Formula, Space group, System, Functional, Remark, Net spin moment of the cell [μB], Largest spin moment on one atom [μB]
AlB5N6, P31m, "neutral B vacancy (site 2 of 2), 36-atom cell", r2SCAN, -, 3, 0.523
Al₃N₄Sc, "Pmm2, #25", "substitutional Sn impurity at the Al site (Sn_{Al}) (site 2 of 2), 1 in 12", PBE, doubtful, 0.097, 0.008
Ge₃N₈Si₃, "P6̄, #174", "substitutional In impurity at the Si site (In_{Si}), 1 in 6", PBE+D3(BJ), "doubtful: the moment doesn't fit the electron count, so bands are partly filled on this k-mesh", 0.852, 0.127
MoS₄W, "P6̄m2, #187", "substitutional Re impurity at the Mo site (Re_{Mo}), under -1% of biaxial strain in the (0001) plane, 1 in 4", PBE+D3(BJ), doubtful, 0.196, 0.062
NbO₅Ta, "Pm, #6", "substitutional N impurity at the O site (N_{O}) (site 3 of 5), 10% N", PBE, -, 0.941, 0.671
Li2NbBiO6, R-3, "Hf substituting for Nb, 1 in 4", PBEsol, -, 0.963, 0.061
boron thiophosphate, "I222, #23", "neutral P-on-S antisite (P_{S}), under +2.4% of biaxial strain in the (001) plane, 36-atom cell", rev-vdW-DF2, -, 1, 0.311
zhangpeishanite (BaClF), -, "substitutional O impurity at the F site (O_{F}), 25% O", PBE, -, 1, 0.467